{"formula": "amorphous multicomponent oxide with In, Ga and Zn cations in a mole ratio of 3:1:1", "case": "O atom (bonded to 3 In; 2.73 Å from the defect) at an O vacancy holding one H (charge -1; as H on metal; the missing O was bonded to 2 In and 2 Zn; nearest metals Ga at 1.6 Å, In at 1.6 Å, Zn at 2.1 Å, Ga at 3.2 Å and Zn at 3.4 Å)", "xc": "LAK on r2SCAN geometries", "remark": "such values missed their lab check; a learned potential made the glass; it may ionize in a larger cell; metals trap two of the electrons, and in HSE06 such forms are almost never as stable as charge +1", "quadrupole coupling C_Q of ¹⁷O [MHz]": 5.61}
{"formula": "gaseous ReF5", "xc": "PBE0-D3(BJ)//ωB97X-D3(BJ)", "remark": "the singlet is spin-contaminated, so the true gap may be twice this; strong spin-orbit coupling is left out", "energy of the singlet relative to the triplet [kJ/mol]": 37.1}
{"formula": "an isolated pair of neutral In and Te atoms", "case": "lowest electronic state found, relative to the separate atoms", "xc": "scalar-relativistic ωB97M-V", "remark": "not checked against measurements", "interaction energy (2.4 Å apart) [eV]": -2.207}
{"formula": "cyclo[CH2CH2CH2CH2CH2CH] adsorbed on Si-terminated Mo3Si(110)", "xc": "RPBE//rev-vdW-DF2", "remark": "the same calculation in rev-vdW-DF2 missed its lab check", "formation energy (against CH4(g) and H2(g)) [eV]": 5.55}